{"formula": "wurtzite AlN", "sg": "P63mc", "case": "Vac_N–Mg_Al pair, charge -1, spin 1/2, about Cs symmetry, nucleus: Al with 3 N at 1.90 to 1.94 Å, 3.12 Å from the atom with the most spin, mean of 2 alike", "xc": "hybrid DFT (HSE06)", "remark": "the isotropic part lacks core polarization", "smallest-magnitude principal component of A(²⁷Al) [MHz]": 75.9, "intermediate-magnitude principal value of the ²⁷Al hyperfine tensor [MHz]": 79.6, "²⁷Al principal hyperfine constant A_ii (largest in magnitude) [MHz]": 113}